## AgNCO (space group P21/m)
PET-MAD-S 1.6+D3(BJ) (machine-learned potential) results
lowest q = 0 optical phonon frequency ν_opt (minus sign if imaginary): 37.87 cm⁻¹

## BeO (space group I4/m), under biaxial strain of +1.5% in the (001) plane
GGA-PBEsol results
lowest q = 0 optical phonon frequency ν_opt (minus sign if imaginary): 246.3 cm⁻¹
Tr(κL)/3 at 300 K: 94.41 W/(m K)
lattice contribution to the thermal conductivity normal to the c axis at 300 K: 79.44 W/(m K)
c-axis κ_lat at 300 K: 124.3 W/(m K)
directionally averaged lattice thermal conductivity at 300 K without isotope scattering: 94.72 W/(m K)
experiment: unstrained BeO (P63mc): thermal conductivity = 209 W/(m K) (311 K), thermal conductivity = 2.1 W/(cm K) (ceramic, 98% BeO); unstrained BeO (bromellite, P63mc): thermal conductivity = 370 W/(m K) (in the basal plane)

## AlTa8 (space group I4/mmm), under biaxial strain of -0.5% in the (001) plane
PET-OMAD-S (machine-learned potential) results
lowest q = 0 optical phonon frequency ν_opt (minus sign if imaginary): 59.88 cm⁻¹

## CsMg4P3 (space group P4/mmm)
GGA-PBEsol results
lowest q = 0 optical phonon frequency ν_opt (minus sign if imaginary): 40.98 cm⁻¹
mean high-frequency relative permittivity: 6.815
mean long-wavelength refractive index: 2.611

## AlCuSc2 (space group Amm2)
PET-OMAD-S (machine-learned potential) results
lowest q = 0 optical phonon frequency ν_opt (minus sign if imaginary): 128.0 cm⁻¹

## AgInSn (space group I4mm)
HSE results
lowest q = 0 optical phonon frequency ν_opt (minus sign if imaginary): 39.32 cm⁻¹

## CoCrMnSi (space group F-43m)
r²SCAN results
remark: doubtful: the run may have ended in a false, metastable or unconverged electronic or spin state
lowest q = 0 optical phonon frequency ν_opt (minus sign if imaginary): 183.8 cm⁻¹

## Ba4MgSe5 (space group R-3m)
GGA-PBEsol results
lowest q = 0 optical phonon frequency ν_opt (minus sign if imaginary): 39.95 cm⁻¹

## Al3BInN5 (space group R3m)
PET-MAD-S 1.6 (machine-learned potential) results
lowest q = 0 optical phonon frequency ν_opt (minus sign if imaginary): 78.59 cm⁻¹

## AlMo7 (space group P4/mmm)
PET-OMat-S (machine-learned potential) results
lowest q = 0 optical phonon frequency ν_opt (minus sign if imaginary): 130.6 cm⁻¹

## Ge3Si (space group R3m), under biaxial strain of +3% in the (0001) plane
GGA-PBEsol results
lowest q = 0 optical phonon frequency ν_opt (minus sign if imaginary): 52.98 cm⁻¹

## ε1-Cu3Ge (space group Pmmn), under biaxial strain of +2% in the (010) plane
r²SCAN results
lowest q = 0 optical phonon frequency ν_opt (minus sign if imaginary): 95.56 cm⁻¹

## Hf2PtSe8Sn (space group P2/m), +2.4% [100] uniaxial strain, lateral dimensions fixed
r²SCAN+D3(BJ) results
lowest q = 0 optical phonon frequency ν_opt (minus sign if imaginary): -48.42 cm⁻¹

## AlCuSr2 (space group R3m), cell parameters taken from Sr2PtAl
GGA-PBEsol results
lowest q = 0 optical phonon frequency ν_opt (minus sign if imaginary): 68.56 cm⁻¹

## GaInSSe2 (space group Cc), under biaxial strain of -1.5% in the (010) plane
r²SCAN results
lowest q = 0 optical phonon frequency ν_opt (minus sign if imaginary): 50.11 cm⁻¹
mean high-frequency relative permittivity: 6.409
mean long-wavelength refractive index: 2.532

## Al3Rh (space group Cmcm)
GGA-PBEsol results
lowest q = 0 optical phonon frequency ν_opt (minus sign if imaginary): 115.9 cm⁻¹
dimensionless electron–phonon coupling λel-ph: 0.247
electronic MFP λe (T = 300 K): 14.89 nm

## KInTe2 (space group I4/mcm)
GGA-PBEsol results
lowest q = 0 optical phonon frequency ν_opt (minus sign if imaginary): 45.70 cm⁻¹
Tr(κL)/3 at 300 K: 1.316 W/(m K)
lattice contribution to the thermal conductivity normal to the c axis at 300 K: 0.761 W/(m K)
c-axis κ_lat at 300 K: 2.424 W/(m K)
directionally averaged lattice thermal conductivity at 300 K without isotope scattering: 1.325 W/(m K)

## B27 SiTi, under biaxial strain of -0.5% in the (001) plane
SevenNet-l3i5 (machine-learned potential) results
lowest q = 0 optical phonon frequency ν_opt (minus sign if imaginary): 156.2 cm⁻¹

## rhombohedral As2Te3
CHGNet 0.3.0+D3(BJ) (machine-learned potential) results
lowest q = 0 optical phonon frequency ν_opt (minus sign if imaginary): 31.64 cm⁻¹

## antimonselite (Sb2Se3), uniaxially strained by +2% along [001]
MACE-MPA-0+D3(BJ) (machine-learned potential) results
lowest q = 0 optical phonon frequency ν_opt (minus sign if imaginary): 19.04 cm⁻¹

## GeSn (space group C2/m)
GGA-PBEsol results
remark: metallic, and in good metals electrons carry most of the heat; the lattice part leaves out scattering by electrons, so may be too high
lowest q = 0 optical phonon frequency ν_opt (minus sign if imaginary): 40.16 cm⁻¹
Tr(κL)/3 at 300 K: 15.99 W/(m K)
directionally averaged lattice thermal conductivity at 300 K without isotope scattering: 16.86 W/(m K)

## NaRhSe2 (space group R3m)
GGA-PBEsol results
lowest q = 0 optical phonon frequency ν_opt (minus sign if imaginary): 90.88 cm⁻¹

## SrLaNaSSe2 (space group Cmcm), on the lattice of SrLaAgSSe2
PET-OMAD-S (machine-learned potential) results
lowest q = 0 optical phonon frequency ν_opt (minus sign if imaginary): 38.49 cm⁻¹

## MgHg3ZnTe5 (space group R3m), -1.2% uniaxial strain along [11-20]
MACE-MPA-0 (machine-learned potential) results
lowest q = 0 optical phonon frequency ν_opt (minus sign if imaginary): 18.79 cm⁻¹

## Al2Co3W (space group P4/mmm), under biaxial strain of +0.75% in the (001) plane
PET-OMat-S (machine-learned potential) results
lowest q = 0 optical phonon frequency ν_opt (minus sign if imaginary): 121.8 cm⁻¹

## AlGa2PSb2 (space group Imm2)
PET-OMat-S (machine-learned potential) results
lowest q = 0 optical phonon frequency ν_opt (minus sign if imaginary): 56.80 cm⁻¹

## Ca4H6BrCl (space group C2/m), +1.5% biaxial strain in the (010) plane
r²SCAN results
lowest q = 0 optical phonon frequency ν_opt (minus sign if imaginary): 92.19 cm⁻¹
mean high-frequency relative permittivity: 4.219
mean long-wavelength refractive index: 2.054

## AlGa3La4 (space group Cm), under biaxial strain of -1% in the (001) plane
r²SCAN results
lowest q = 0 optical phonon frequency ν_opt (minus sign if imaginary): 68.48 cm⁻¹

## AsZr2 (space group I4/mmm), at 8 GPa
r²SCAN results
lowest q = 0 optical phonon frequency ν_opt (minus sign if imaginary): 101.0 cm⁻¹

## Ga2S2Te (space group I41md), +1.5% uniaxial strain along [100]
GGA-PBEsol results
lowest q = 0 optical phonon frequency ν_opt (minus sign if imaginary): 45.29 cm⁻¹
mean high-frequency relative permittivity: 6.769
mean long-wavelength refractive index: 2.602

## LiNiScSi (space group F-43m), under biaxial strain of -1.2% in the (001) plane
BLYP results
remark: doubtful: the differences between the cells may be largely numerical noise or rounding
lowest q = 0 optical phonon frequency ν_opt (minus sign if imaginary): 196.0 cm⁻¹

## Ge5Si3 (space group R3m), uniaxially strained by -1.2% along [11-20]
PET-OMAD-S (machine-learned potential) results
lowest q = 0 optical phonon frequency ν_opt (minus sign if imaginary): 53.20 cm⁻¹